Simulation summary

| Compound | Space group | Case | Functional | Remark | Result |
|---|---|---|---|---|---|
| a-In–Ga–Zn–O with cation ratio In:Ga:Zn = 2:3:1 | - | Ga atom (neighbours O at 1.95, 1.97, 1.97, 1.98, 2.02 and 2.07 Å; nearest metal Ga at 2.84 Å; 3.64 Å from the defect) at an O vacancy (charge +2; the missing O was bonded to 1 In and 2 Ga; nearest metals In at 2.1 Å, Ga at 2.3 Å, Ga at 2.5 Å, Ga at 2.6 Å and Ga at 3.5 Å) | r2SCAN meta-GGA | not checked against measurements; a learned potential made the glass; without the cell's charged background, about 0.2 eV higher per unit of positive charge; with the core hole its sign may differ | initial-state ΔBE(Ga 1s) vs. the Ga mean in the defect-free film -0.38 eV; initial-state chemical shift of the Ga 1s XPS binding energy from the same atom's defect-free value -0.50 eV |
| Hf0.5Zr0.5O2, polar orthorhombic phase (Pca21) | - | zero stress, single Hf16Zr16O64 SQS, homogeneous polarization switching via Pbcm, O ions crossing the cation planes | r2SCAN meta-GGA | the same calculation in r2SCAN+rVV10 missed its lab check; real films switch at far lower fields | intrinsic switching field from the maximum slope of the energy path, forward 16.5 MV/cm; theoretical intrinsic coercivity from the steepest slope of the polarization-reversal path, backward 16.4 MV/cm |
| Ti(0001) with 0.8 F per nm² on its terrace | - | etch step *TiF + *F → TiF2(g) (the Ti is an adatom, and takes F from the terrace), 1.19 nm² cell | transition-state theory on rev-vdW-DF2//r2SCAN+rVV10 | not checked against measurements; a higher saddle may lie on the way; its electronic state is in doubt; r2SCAN+rVV10's magnetism here may be an artefact; the products lie above the transition state | log10(k [s⁻¹]) of the activated step at 25 °C 1.9; log10(k [s⁻¹]) of the activated step at 250 °C 6.7; log10(k [s⁻¹]) of the activated step at 600 °C 9.3 |
| gaseous YCl3(AsH3) | - | name: (arsine)trichloroyttrium | r2SCAN-D4//ωB97X-D3(BJ) | not checked against measurements | first vertical ionization energy 10.15 eV; adiabatic ionization energy 9.38 eV; vertical electron affinity (VEA) 0.55 eV; adiabatic electron affinity 1.15 eV; vertical detachment energy of the anion 1.53 eV |
| surface reaction Ti(NH3)I(ads) → Ti(NH2)(HI)(ads) on TiN(100) with N/Ti termination | - | - | RPBE//rev-vdW-DF2 | this method puts whole depositions too far uphill | reaction energy at infinite separation of the adsorbed species 1.37 eV |
| clean Cu(111) surface | - | reaction [C6H6N]* + HfCp2Cl2 → Cl* + [C6H6N]Hf(C5H5)2Cl (HfCp2Cl2 = dichlorobis(cyclopentadienyl)hafnium) at a full inhibitor layer of aniline (bound by aniline → C6H6N* + ½ H2; 5.4 per nm²), less one molecule per cell,, lateral cell area: 1.48 nm² | rev-vdW-DF2//r2SCAN+rVV10 | not checked against measurements; a surface atom is drawn up, over an unknown barrier; an inhibitor lifts off the surface, over an unknown barrier; an unconfirmed saddle | energy of the transition state with respect to the separated reactants 1.63 eV; ETS − EIS, with the adsorbed state as initial state (IS) 2.22 eV |
| h-BN | P63/mmc | Pd on B's site | HSE06 hybrid DFT | - | dNN(Pd–N) at q = +1 1.89 Å; displacement of Pd from the lattice site in charge state +1 1.11 Å; dNN(Pd–N) at q = 0 1.88 Å; displacement of Pd from the lattice site in charge state 0 1.25 Å; dNN(Pd–N) at q = -1 2.02 Å; displacement of Pd from the lattice site in charge state -1 1.25 Å |
| amorphous Al2O3 film on amorphous In3GaZn2O8 | - | Al atom (bonded to 4 O at 1.74 to 1.82 Å; 4.8 Å from the defect's centre; 0.3 Å into the amorphous In3GaZn2O8 from the interface) at an O vacancy with added NH (charge +3; spin moment 1 μB; 1.0 Å into the amorphous In3GaZn2O8 from the interface) in a stack | PBEsol ΔSCF on HSE06 geometries | atoms' shifts narrowly missed their lab check; one small model of the interface; includes a wider rearrangement of the stack; atoms move off their sites; the frozen core made Al's shifts 12% off in test molecules | initial-state contribution to the Al 2p core-level shift relative to the same atom without the defect 0.43 eV; contribution of final-state screening to the aluminum 2p XPS shift compared with the same atom without the defect 0.06 eV |
| the aqueous conversion of [Ni(C2H7NO)2(H2O)2]²⁺ (octahedral, triplet, ligand bound by 2 alcohol OH and 2 amine N, protonated at coordinated alcohol O ×2) to [Ni(C2H7NO)2(H2O)3]²⁺ (octahedral, triplet, ligand bound by 1 alcohol OH and 2 amine N, protonated at alcohol O and coordinated alcohol O) | - | balanced by liquid water; ligand, in any protonation state: ethanolamine | ωB97M-V/SMD//B3LYP-D4 with no outer waters | not checked against measurements | standard-state Gibbs free energy change (25 °C) 16.6 kJ/mol |
| low-density amorphous structure of InGaZnO4 at 4.75 grams per cubic centimetre | - | O atom (bonded to 3 In; 3.89 Å from the defect) at interstitial H (charge -1; as a hydroxyl; nearest metals Ga at 2.4 Å, In at 2.5 Å, Zn at 2.7 Å, In at 2.9 Å and In at 3.0 Å) | LAK on r2SCAN geometries | such values missed their lab check; a learned potential made the glass; metals trap two of the electrons, and in HSE06 such forms are almost never as stable as charge +1 | ¹⁷O quadrupolar coupling constant C_Q 4.10 MHz |
| gas-phase unimolecular decomposition of the HfCl3(OSiH3) cation to the HfCl3 cation and neutral SiH3O | - | - | ωB97M-V//ωB97X-D3(BJ) | not checked against measurements | ΔE of dissociation at 0 K 2.99 eV |
| gaseous Ni(CO)3(thf) | - | name: tricarbonyl(tetrahydrofuran)nickel | PBE0-D3(BJ)//ωB97X-D3(BJ) | not checked against measurements | AEA to a weakly bound anionic complex of fragments 1.14 eV; VDE of the anion (dissociated into weakly bound fragments) 1.52 eV |
| the reaction RhCl(PF3)* → Rh(PF3)* + Cl* on Rh(211) | - | - | rev-vdW-DF2 | this method puts whole depositions too far uphill | reaction energy at infinite separation of the adsorbed species -0.19 eV |
| monoclinic HfO2 | P21/c | interstitial H, charge -1 | HSE06 hybrid DFT | - | interatomic distance r(H–Hf) to the 3rd closest Hf atom 2.45 Å; H–Hf bond-stretching force constant k (3rd closest Hf atom) -1.5 eV/Å² |
| step in which adsorbed CH3C(C)C(C)CH3 and adsorbed O react to give adsorbed CH3C(C)C(C)CH2 and adsorbed OH on Ru(10-11) | - | - | harmonic transition-state theory on optB88-vdW//rev-vdW-DF2 | the same calculation in rev-vdW-DF2 missed its lab check on barriers | lg(kf/s⁻¹) at 200 °C, site-normalised, unit coverages 1.6; lg(kf/s⁻¹) at 300 °C, site-normalised, unit coverages 3.5; lg(kf/s⁻¹) at 400 °C, site-normalised, unit coverages 4.8; 300 °C reverse rate constant per site at unit coverages, log10(k/s⁻¹) 9.9 |
| amorphous SiO2 surface with an OH density of 4.1 nm⁻² | - | MoOF4 adsorbed on a full inhibitor layer of acetic acid (bound by AcOH + OH* → C2H3O2* + H2O; 3.4 per nm²), less one molecule per cell,, 1.45 nm² periodic slab, gas held at 10 Pa | transition-state theory on ωB97M-V//r2SCAN+rVV10 | not checked against measurements; one patch of a glass that a learned potential made; the slab has a lower form; with estimated vibrations | log10 of the equilibrium fractional coverage by the intact molecule at 400 °C, ignoring reactions -5.9 |